Simulation summary

## amorphous-phase InGaZnO4, O atom (bonded to 2 Ga and 1 Zn at 1.85 to 2.11 Å), quenched, defect-free, sample ID 3
r2SCAN with semicore states results
remark: such values missed their lab check; a learned potential made the glass
C_Q (e²qQ/h) of ¹⁷O: 4.95 MHz